r²SCAN+rVV10 gives a shorted capacitor of polar (Pca21) Hf0.5Zr0.5O2 (001) on Ti-ended TiN(111) and under Nb-ended NbN(111) (8 cation planes thick, ordered alloy, rock-salt TiN and rock-salt NbN strained to fit the film, abrupt single-domain model, polarization counted from cubic fluorite, polarized toward the top interface, at the interface that the polarization points away from) (remark: not checked against measurements; an electrode reconstructed) an area-normalised count of contacts from film oxygen to electrode titanium of 22.7 per nm², a length of the shortest contact between oxygen in the film and titanium in the electrode of 2.07 Å, an average O–Ti contact length (O in the film, Ti in the electrode) of 2.16 Å, an area-normalised count of contacts from film zirconium to electrode titanium of 13.9 per nm², a length of the shortest contact between zirconium in the film and titanium in the electrode of 2.90 Å and an average Zr–Ti contact length (Zr in the film, Ti in the electrode) of 3.46 Å.
r²SCAN+rVV10 gives an orthorhombic (Pca2_1) Hf<sub>0.5</sub>Zr<sub>0.5</sub>O<sub>2</sub>(001) ferroelectric capacitor with Ti-terminated TiN(111) electrodes at zero bias (8 cation planes thick, ordered alloy, rock-salt TiN strained to fit the film, abrupt single-domain model, polarization counted from cubic fluorite, with 1/2 O added and 1/2 H added for each outermost cation at its top interface, polarized toward the top interface, at the interface that the polarization points toward) (remark: not checked against measurements; the film reconstructed here) an area-normalised count of contacts from film oxygen to electrode titanium of 34.1 per nm², a length of the shortest contact between oxygen in the film and titanium in the electrode of 2.07 Å, an average O–Ti contact length (O in the film, Ti in the electrode) of 2.17 Å, an area-normalised count of contacts from film hydrogen to electrode titanium of 1.3 per nm², a length of the shortest contact between hydrogen in the film and titanium in the electrode of 2.12 Å and an average H–Ti contact length (H in the film, Ti in the electrode) of 2.12 Å.
r²SCAN+rVV10 gives a wurtzite ZnO(0001) capacitor with Ti(0001) electrodes under short-circuit boundary conditions (8 cation planes thick, hcp Ti strained to fit the film, single domain, at the interface that the polarization points away from) (remark: not checked against measurements; an electrode reconstructed; an interface reacted) an area-normalised count of contacts from film oxygen to electrode titanium of 44.3 per nm², a length of the shortest contact between oxygen in the film and titanium in the electrode of 1.91 Å, an average O–Ti contact length (O in the film, Ti in the electrode) of 2.01 Å, an area-normalised count of contacts from film zinc to electrode titanium of 22.2 per nm², a length of the shortest contact between zinc in the film and titanium in the electrode of 2.70 Å and an average Zn–Ti contact length (Zn in the film, Ti in the electrode) of 2.86 Å.